Computed values

With r2SCAN on HSE06 geometries, we obtain for the complex formed by substitutional S on the C site and substitutional Be on the Si site in 4H-SiC (4H polytype, charge +1, spin 1/2, on the hexagonal site of Si and the quasi-cubic site of C, about C1 symmetry, nucleus: C with 4 Si at 1.88 to 1.89 Å, 2.98 Å from the atom with the most spin) an integrated spin magnetization in the atom's Voronoi volume of 0.050 electrons.

Calculations on Nb on Hf's site next to a vacancy of O in monoclinic HfO2 in P21/c (charge 0, spin 1/2, on the O site with 4 Hf at a mean 2.20 Å, about C1 symmetry, nucleus: Hf with 6 O at 2.03 to 2.24 Å, 3.41 Å from the atom with the most spin) with PBEsol on HSE06 geometries yield an integrated spin magnetization in the atom's Voronoi volume of 0.015 electrons.

Calculations on the complex formed by the H interstitial and S at a substitutional site in Si (charge 0, spin 1/2, about C3v symmetry, nucleus: Si with 4 Si at 2.35 to 2.37 Å, 3.81 Å from the atom with the most spin, mean of 6 alike) with DD-PBE0 on HSE06 geometries (remark: the cell is far too small for this state) yield an integrated spin magnetization in the atom's Voronoi volume of 0.015 electrons.

Calculations on Hg on Sn's site in rutile SnO2 in P42/mnm (charge 0, spin 1, about D2h symmetry, nucleus: Sn with 6 O at 2.04 to 2.07 Å, 3.75 Å from the atom with the most spin, mean of 4 alike) with HSE06 yield an integrated spin magnetization in the atom's Voronoi volume of 0.000 electrons, a s contribution to the site's PAW-sphere spin magnetisation of -0.002 electrons, a d-projected spin magnetization within the atom's PAW sphere of 0.004 electrons and an atomic f spin population ρf (PAW sphere) of 0.001 electrons.